{"compound": "Ti5MoRh4", "space_group": "P4/mmm", "method": "PBEsol", "bulk modulus K [GPa]": 204}
{"compound": "monoclinic benzene (C₆H₆)", "method": "r2SCAN+D3(BJ)", "calculated electronic band gap [eV]": 4.53}
{"compound": "cubic AlK₃F₆", "system": "under biaxial strain of -2% in the (001) plane", "method": "PBEsol", "cell volume per atom [Å³ per atom]": 15.2}
{"compound": "Zn₅CaO₆", "space_group": "P3m1, No. 156", "method": "MACE-MPA-0 (machine-learned potential)", "lowest optical phonon frequency at Γ (imaginary shown as negative) [cm⁻¹]": 29.54}
{"compound": "PdK₂F₃Cl", "space_group": "Amm2, No. 38", "method": "SCAN", "remark": "doubtful", "CBM effective mass [m_e]": 1.63}
{"compound": "BaAl2HfO6", "space_group": "R-3", "method": "LC-ωPBE", "calculated direct band gap [eV]": 11.05}
{"compound": "CrCuO₄", "space_group": "Cmcm, No. 63", "method": "PBEsol", "remark": "doubtful: this method may have relaxed the cell to another structure than the given one", "cell volume per atom [Å³ per atom]": 11.5}
{"compound": "TaSbRh₆", "space_group": "P4/mmm, No. 123", "system": "uniaxial strain ∥ [110]: -3.6%, transverse dimensions constant", "method": "r²SCAN", "average nearest-neighbor distance [Å]": 2.654, "distance from rhodium to the closest atom in its first coordination shell [Å]": 2.654, "maximum first-shell bond length around rhodium [Å]": 2.775}